DFT results

PET-OMat-S (machine-learned potential) run on LaHfNO2 in I212121, P substituting for N, 1 in 6 finished: substitution energy = 2.48 eV
MACE-MPA-0 (machine-learned potential) run on CsAgCdTe2 in I-4m2, Zn substituting for Cd, 1 in 5 finished: substitution energy = 0.10 eV
MACE-MPA-0 (machine-learned potential) run on In2SbTe in No. 123 finished: elastic constant C44 = 16.05 GPa, Poisson's ratio (Hill average) = 0.307, longitudinal speed of sound in a polycrystal = 3.343 km/s, transverse speed of sound in a polycrystal = 1.763 km/s, elastic Debye temperature = 189.8 K
mBEEF run on Re2SSeTe2 in P-1, sheet, 1 layer finished: ionization energy = 5.26 eV
PBEsol run on Fe6Co5Ni, (10-10) film, about 10 Å thick ({211} on the underlying cubic axes), with Mo for the outermost Fe finished: mean distance to the nearest neighbour = 2.348 Å, height between the outermost atoms = 9.232 Å, distance from a replaced site to the nearest atom of the rest of the film = 2.304 Å
PBEsol run on HfAgGe2 (100) in No. 129, 3.8-Å-thick slab finished: density of states within about 0.2 eV of the Fermi level = 0.474 states/eV per atom
PET-OMat-S (machine-learned potential) run on BaPtIn3 in No. 107 finished: volume = 27.9 Å³/atom
r²SCANh run on Bi5As3Se12 in Pm (remark: doubtful: it includes the strain energy of another functional's geometry) finished: energy of mixing from Bi2Se3 and As2Se3 in the Pnma structure = 26.68 meV/atom
r²SCAN+rVV10 run on tetragonal YC2 in I4/mmm, (001) surface, 15.4 Å film finished: work function = 4.31 eV
SG4 run on WMoRu6 in P-3m1, neutral Mo-on-Ru antisite (next to 3 Mo, 8 Ru and 1 W), 48-atom cell, from the pure elements (remark: doubtful: it includes the strain energy of another functional's geometry) finished: formation energy = 0.49 eV
LDA+U run on NpOSe in P4/nmm, As substituting for Se, 1 in 8 finished: net spin moment of the cell = 26.08 μB, largest spin moment on one atom = 3.037 μB
HSE06+D3(BJ) run on monoclinic tantalum ditelluride in No. 12 finished: density of states within about 0.4 eV of the Fermi level = 0.305 states/eV per atom
N12 run on Ta4VMoC4 in No. 2, Sc-for-Ta substitution (site 2 of 2), 1 of 12 replaced finished: density of states within about 0.4 eV of the Fermi level = 0.536 states/eV per atom
HSEsol run on CsCl-type OsAl (110), 6.4-Å-thick slab finished: work function = 4.88 eV
HSE06 run on Sr4Cd2Bi3Sb in No. 8 finished: energy of mixing from Sr2CdSb2 and Sr2CdBi2 in the Cmc21 structure = 1.079 meV/atom
optB88-vdW run on Ba2Ca7 in P-31m, Hf substituting for Ca (next to 6 Ba and 6 Ca), 14.3% Hf finished: density of states within about 0.4 eV of the Fermi level = 1.622 states/eV per atom
HSE06 run on Ga2AlN2P in No. 156, Sn-for-Ga substitution (next to 4 N), 1 of 8 replaced finished: density of states within about 0.4 eV of the Fermi level = 0.093 states/eV per atom
r²SCAN+SOC run on TiTa (100) in No. 65, 6.9-Å-thick slab (remark: doubtful: the cells may differ in a second way, such as a distortion that only some of them made, so their differences needn't come from the stated change) finished: density of states within about 0.2 eV of the Fermi level = 1.885 states/eV per atom
r²SCAN run on Pd6CuAl2 (100) in No. 69, 8.0-Å-thick slab finished: surface energy = 1.64 J/m2
PBEsol run on Pd4AgSn (100) in No. 12, 12.6-Å-thick slab finished: surface energy = 1.66 J/m2
r²SCAN+rVV10 run on cubic Laves phase TaCr2, Au-for-Ta substitution, 1 of 8 replaced finished: density of states within about 0.4 eV of the Fermi level = 0.831 states/eV per atom
PBEsol run on Zr3CrSe6 in R-3 finished: density of states within about 0.4 eV of the Fermi level = 0.444 states/eV per atom, spin polarisation near the Fermi level = 5.49 %, largest spin moment on one atom = 2.622 μB
HSE06 run on Pd5Ni in R32, (10-10) surface, 8.1 Å film finished: work function = 4.62 eV
PBEsol run on CaRuCoSi2 in No. 119, neutral Ca monovacancy, 25-atom supercell, referenced to the pure elements finished: formation energy = 3.83 eV